Simulation summary

KYS2 in R-3m, (10-14) surface / r2SCAN+rVV10 / surface energy: 0.55 J m-2
NaCuAl2Te4 in I-4, (102) surface / r2SCAN+rVV10 / surface energy: 0.44 J m-2
Pb3Ir2S3 in R-3, (21-31) surface / r2SCAN+rVV10 / surface energy: 0.98 J m-2
rocksaline MoMgN2(0001) / r2SCAN (remark: may be polar) / surface energy: 3.62 J m-2
YScS3 in Cmcm, (011) surface / r2SCAN / surface energy: 0.62 J m-2
Cd2HgF6(0 1 0) in Immm / r2SCAN+rVV10 / surface energy: 0.70 J m-2
BaMnO2 in P3121, (10-10) surface / r2SCAN / surface energy: 1.01 J m-2
AlAc3N(1 1 0) in Pm-3m / r2SCAN / surface energy: 0.79 J m-2